Simulation summary

Within r²SCAN+U, VMg3O4 (Cmmm) is found to have a highest magnetic moment on any atom of 2.20 μB, a magnetisation μ_0M of 0.00 T and an energy change from FM to the most stable non-FM ordering of -139 meV per magnetic atom.
Within r2SCAN meta-GGA, V2Ta3AgO13 (R-3c) is found to have a theoretical E_g of 2.43 eV.
Within r2SCAN meta-GGA, Zr2CaO4 (Cmcm) is found to have a formation energy from the elements of -3.24 eV/atom.
Within r2SCAN meta-GGA, W9Re2N18 (P-62m) is found to have a bulk modulus B of 276 GPa.
Within r²SCAN+rVV10, BeSr3O4 (100) (Pbcm) is found to have a surface energy of 0.56 J m⁻².
Sn2SrSe5 (Pbam) was studied in HSE06 hybrid DFT, where its theoretical smallest valence-to-conduction band separation at the same k-point equals 0.89 eV and its theoretical E_g^SOC equals 0.80 eV.
In3SbS6 (201) (P2_1/m) was studied in r2SCAN meta-GGA (remark: may be polar), where its surface energy equals 0.26 J m⁻².
Al6CoNb14C7 (P6_3/m) (spin-unpolarized) was studied in r2SCAN meta-GGA, where its volume per atom equals 14.5 A^3/atom.
Within HSE06 hybrid DFT, W2TeS3 (P6_3/mmc) is found to have a theoretical smallest valence-to-conduction band separation at the same k-point of 1.79 eV and a theoretical E_g^SOC of 1.36 eV.
Al3CsSb2Te2 (I-4m2) was studied in evGW0 from r²SCAN, where its evGW0 direct band gap equals 2.38 eV.
Within r²SCAN+U, Sr8Cu4As7O31CF (Pm) is found to have a volume per atom of 15.1 A^3/atom.
Ti5Ta3N8 (Im-3m) was studied in r2SCAN meta-GGA, where its rigidity modulus equals 182 GPa and its modulus of elasticity equals 456 GPa.
Within r2SCAN meta-GGA, Na3Ti6O14 (Pm) (remark: the magnetic order is undecided) is found to have a magnetic moment of 0.04 μB per atom.
Within r²SCAN+rVV10, AlMg3CuTe5 (001) (P1) is found to have a surface energy of 0.52 J m⁻².
Within r2SCAN meta-GGA, tetradymite-type Bi2TeSe2 (0001) is found to have a surface energy of 0.04 J m⁻².
The (111) surface of Zr2Si (I4/mcm) was studied in r²SCAN+rVV10, where its WF equals 3.74 eV.